Computed values

Calculations on ZrO₂ (Pca2₁) doped with Ce at 6.25% of the cation sublattice ((001) layer under equibiaxial strain of -3%, one Zr₃₀Ce₂O₆₄ special quasi-random cell, domain-wall-free polarization reversal through the tetragonal phase) with HSE06 on r2SCAN+rVV10 geometries yield a calculated bandgap (at the transition state) of 4.22 eV.
With r2SCAN+rVV10+SOC, we obtain for Cu_ad on free-standing ML 2H-MoS₂ (remark: such values missed their lab check) a donor level (0/+1) above E_v of 1.18 eV, a donor level (0/+1) below E_c of 0.55 eV and a CTL (+1/0) w.r.t. vacuum of -4.95 eV.
With transition-state theory on ωB97M-V//PBE0-D3(BJ), we obtain for the gas-phase reaction SiH3(NiPr2) → SiH4 + iPrN=CMe2 (remark: not checked against measurements) a log10 of the HPL rate constant k∞ in s⁻¹ at 200 °C of -19.7, a log10 of the HPL rate constant k∞ in s⁻¹ at 300 °C of -13.9 and a log10 of the HPL rate constant k∞ in s⁻¹ at 400 °C of -9.9.
Calculations on *CH₃CHCH₂N(CH₃)CH₃ → *CH₃N(CH₃)CH₂CHCH₂ + *H on the Ni/Si-terminated NiSi(111) facet with r2SCAN+rVV10//rev-vdW-DF2 (remark: not checked against measurements) yield a Δ_rE for separately adsorbed species of -0.27 eV.
Calculations on one Ta atom on unsupported monolayer h-BN with a four-atom pore (one B and its three neighbours missing) with r2SCAN+rVV10 (remark: this method missed its lab check) yield an adsorption energy at the most stable site, relative to the isolated atom (positive = bound) of 4.12 eV, a transition-state energy relative to the isolated atom, for passage through the sheet of -4.11 eV, a most favorable site energy measured from bulk tantalum of 4.18 eV, an energy change on moving one Ta atom from the bulk to the transition state for crossing the sheet of 4.20 eV, a most favorable site energy, adatom on the perfect sheet as reference of -3.32 eV and an energy change from an adatom on the pristine sheet to the transition state for crossing the sheet of -3.31 eV.
With GGA-PBEsol, we obtain for Nb3AsTe3 (space group P63/m) (r2SCAN structure) an average carrier speed at the Fermi level of 2.75 ×10⁵ m/s.
With HSE, we obtain for interstitial Co in 4H-SiC (space group P63mc) (net spin 2 μB at charge +1 and 1 μB at charge 0, in a metastable form at charge +1) (remark: one charge is never the lowest (negative U); such energies were too low in their lab check) a vertical emission energy for recombination of a conduction band electron with the defect in charge state +1 of 1.15 eV, a vertical optical transition energy for electron ionization at q = 0 of 2.07 eV, a photon energy of vertical emission on hole capture at charge 0, if radiative of 1.07 eV and a vertical photoionization energy for hole emission from charge state +1 of 1.99 eV.
With RPBE at r2SCAN's lattice, we obtain for fluorine substituting for oxygen adjacent to hydrogen at an interstitial site in alpha-quartz SiO₂ (space group P3₂21, no. 154) (charge 0, C1 symmetry, local vibrational mode: the highest of 4, mainly a stretch of Si-H) a harmonic vibrational frequency of 2473 cm-1.
Calculations on aniline adsorbed on fluorinated wurtzite ZnO(10-10), with 11.9 F per nm² (molecular adsorbate, areal density 0.75 nm⁻²) with rev-vdW-DF2//r2SCAN+rVV10 (remark: not checked against measurements; the surface is metastable, as it has a lower form; a bond of the surface opens) yield an adsorption energy E_ads (negative = exothermic) of -1.24 eV.
Calculations on wurtzite GaN with B on 4.17% of the cation sites ((0001) film at -3% biaxial strain, one quasi-random Ga46B2N48 cell, single domain) with r2SCAN+rVV10 (remark: not checked against measurements) yield a C11 of 429 GPa, a C12 of 186 GPa, a C13 of 115 GPa, a C33 of 481 GPa and a C44 of 94 GPa.
With HSE06-D3(BJ)//r2SCAN+rVV10 with a ωB97M-V cluster correction, we obtain for the reaction N-SiH2Cl* + NH2 → N-SiHCl* + NH3 (hydrogen abstraction by a radical; following N-H* + SiH2Cl2 → N-SiH2Cl* + HCl; the grafted Si is bonded to one NH of the surface) on β-Si₃N₄(0001) functionalized with 6.0 NH₂ and 6.0 NH per square nanometer (1.50 nm² surface cell) (remark: not checked against measurements) a reaction energy from separated reactants to separated products of -0.78 eV, a reaction energy from isolated reactants to adsorbed products (before desorption) of -0.99 eV and a desorption energy of the gas-phase product of 0.21 eV.
With RPBE//rev-vdW-DF2, we obtain for surface-bound AlCl on aluminum-terminated RuAl(100) (remark: the same calculation in rev-vdW-DF2 missed its lab check on binding energies) a G_ads (harmonic), 10 Pa, 200 °C of 0.08 eV, a G_ads (harmonic), 10 Pa, 300 °C of 0.31 eV and a G_ads (harmonic), 10 Pa, 400 °C of 0.54 eV.